compound; symmetry; theory; atomic volume [Å³ per atom]
strontium calcium titanium oxide SrCaTi2O6; I-42m; PBEsol; 11
Sn6Ge8Si3C3; Pm; SevenNet-0 (machine-learned potential); 22
Hg4S3Te; P-43m; PBEsol+D3(BJ); 27
Pt2Pd3; Immm; PBEsol; 15
intermetallic NaCd3; Fm-3m; r²SCAN+D4; 22
MoSeTe; Pnma; PBE+D3(BJ); 22
ilmenite O3SnZn; -; PBE+D3(BJ); 12
molybdenum tungsten sulfide Mo2WS6; Cm; LDA; 17
Mg2SnSiN4; Pc; PET-MAD-S 1.6 (machine-learned potential); 12
As3In4Sb; P-43m; PBE; 31
magnesium zinc oxide MgZn4O5; C2/m; PBEsol; 10
Br2CsISn perovskite; P4/mmm; r²SCAN; 43
strontium titanium tin oxide Sr2TiSnO6; P4mm; MACE-MPA-0 (machine-learned potential); 13
sodium lithium selenide NaLiSe; F-43m; revTPSS; 22
Ga2Ge2O7; C2/c; SevenNet-l3i5 (machine-learned potential); 13
intermetallic RuIr; P-3m1; r²SCAN; 14